* Zr2N (space group I4_1/amd, tetragonal), +1.5% biaxial strain in the (001) plane: r²SCAN (remark: without LO-TO splitting) highest phonon wavenumber at q = 0 (without LO–TO splitting) 523 cm^-1
* Pd3Al (space group Immm): r²SCAN D(E) averaged from about 0.4 eV below to about 0.4 eV above E_F 0.509 states/eV per atom, highest Gamma-point phonon wavenumber of the calculated cell 233.3 cm^-1
* AgRhSr2 (space group P4/mmm, tetragonal): LDA (remark: doubtful) D(E) averaged from about 0.2 eV below to about 0.2 eV above E_F 0.267 states/eV per atom
* B3As2Sb (space group Imm2, orthorhombic), -1.5% uniaxial strain along [010]: LDA strain-induced change in total energy 3.004 meV atom⁻¹, σ (uniaxial, tension positive) -4.368 GPa